## (0001)-oriented α-quartz (SiO2) with 9.7 × 10¹⁴ geminal surface hydroxyls per cm², etch step (*O)2SiF2 + CH2F2(g) → (*O)SiF3 + *OCH2F (CH2F2 breaking the Si-O back bond), simulation box with 1.44 nm² in-plane area
RPBE//r2SCAN+rVV10 results
remark: r2SCAN+rVV10 missed its lab check on barriers; a lower path may exist
activation barrier (from the adsorbed state): 3.77 eV
transition-state energy (relative to the separated reactants): 3.76 eV
reverse barrier: 1.08 eV

## Si(100)-(2×1):H,OH in which every dimer carries one OH and one H and every OH sits on the same side of the row, etch step (*Si)2(*SiH)Si(OH) + H2O(g) → (*Si)(*SiH)Si(OH)2 + *SiH (H2O breaking the Si-Si back bond), periodic surface cell, 1.18 nm² in area
ωB97M-V//r2SCAN+rVV10 with a CCSD(T) cluster correction results
remark: r2SCAN+rVV10 missed its lab check on barriers
activation barrier (from the adsorbed state): 1.77 eV
transition-state energy (relative to the separated reactants): 1.15 eV
reverse barrier: 1.68 eV